Q: What does BEEF-vdW give for AgHgSCl in Pmma?
A: The hole mass (harmonic mean over directions) is 2.004 m_e, the shear modulus (Hill average) is 4.94 GPa, the Young's modulus (Hill average) is 13.69 GPa, the highest zone-centre vibration of the computed cell is 321.8 cm⁻¹, the Poisson's ratio (Hill average) is 0.387 and the longitudinal speed of sound in a polycrystal is 2.195 km/s.

Task: estimate the r²SCAN result for Cs₄Rb₄Te₃Se in I4mm (remark: doubtful).
Answer: hole mass (harmonic mean over directions) 3.536 m_e

Task: estimate the GGA-PBEsol result for KAl₂NbO₆ in C2/c (remark: doubtful).
Answer: hole mass (harmonic mean over directions) 4.323 m_e

Q: What does MS1 give for Ba₃AsPO₂Se₆ in P3m1 (remark: doubtful)?
A: The hole mass (harmonic mean over directions) is 0.755 m_e.

Q: What does mTASK give for SiO₂ in P1 (remark: doubtful)?
A: The hole mass (harmonic mean over directions) is 4.371 m_e.

Task: estimate the LDA result for KAg2VO4 in I-42m.
Answer: hole mass (harmonic mean over directions) 1.144 m_e

Task: estimate the mBEEF result for Ba2SrZr2PbO9 in P-3m1.
Answer: hole mass (harmonic mean over directions) 1.341 m_e

Q: What does r²SCAN+D3(BJ) give for a sheet of ZrSn2S4Se2 in C2/m (1 layer)?
A: The hole mass (harmonic mean over directions) is 0.472 m_e.

Task: estimate the r²SCAN result for Zn₂Sn₂PSb₃ in C2.
Answer: hole mass (harmonic mean over directions) 0.062 m_e

Task: estimate the GGA-PBEsol result for CsPdBr₃ in C2/c (remark: doubtful).
Answer: hole mass (harmonic mean over directions) 2.698 m_e

Q: What does SCAN+rVV10 give for Ca₂PtO₄ in Pbam (remark: doubtful)?
A: The hole mass (harmonic mean over directions) is 1.766 m_e.

Task: estimate the GGA-PBEsol result for InAl₃P₂Sb₂ in P3m1 (remark: doubtful: the gap is so narrow that the bands may be inverted).
Answer: hole mass (harmonic mean over directions) 0.233 m_e